First-principles data

DFT-r2SCAN run on Li2MgSe4Si (I-42m) finished: lowest optical phonon frequency at Γ (imaginary shown as negative) = 75.96 cm⁻¹
BEEF-vdW run on CaPbSr2Te4 (P2/m), uniaxially strained by +1% along [001] finished: lowest optical phonon frequency at Γ (imaginary shown as negative) = 36.76 cm⁻¹